{"compound": "Ge7C", "space_group": "Pm", "method": "r2SCAN meta-GGA", "DOS within ~0.2 eV of EF [states/eV per atom]": 0.083}